Computed values

At the DFT-r2SCAN level, Ca₂Pt₂GaGe₃ (No. 8) shows an abs. cross section per particle volume (small sphere in water, 400–700 nm) of 17 μm²/μm³ and an abs. cross section per particle volume (small sphere in water, 700–1350 nm) of 7.9 μm²/μm³.

At the DFT-r2SCAN level, EuCdB₅O₁₀ (No. 14) shows a ΔEf of -2.6 eV atom⁻¹.